First-principles data

1. AgFeO(SeO3) (space group Pca21): r2SCAN+U+rVV10 ΔE$_{f}$ -0.99 eV per atom
2. YScO$_{3}$ (space group Ibca, no. 73): r2SCAN+rVV10 ΔE$_{f}$ -3.88 eV per atom